r2SCAN+rVV10 run on α-cristobalite SiO2 (101) with silanol number αOH = 4.9 nm⁻² (single silanols), Zr atom (in C6H20HfN3O3Zr; bonded to 3 O, and to 2 O of the surface) of the adsorbed product of the step Zr-O-H* + Hf(NMe2)4 → Zr-O-Hf(NMe2)3* + HNMe2 (earlier: ZrCl4 binds at O-H and loses Cl as HCl, then H2O replaces the grafted group's Cl with OH, releasing HCl (three times)), coverage 0.61 per nm² (remark: the product may have lower forms) finished: shortest bond length Zr-O = 1.92 Å, longest bond length Zr-O = 2.06 Å, shortest bond length Zr-O (to the surface) = 1.97 Å, longest bond length Zr-O (to the surface) = 2.33 Å, height above the adsorbate-free surface's top heavy atom = 1.2 Å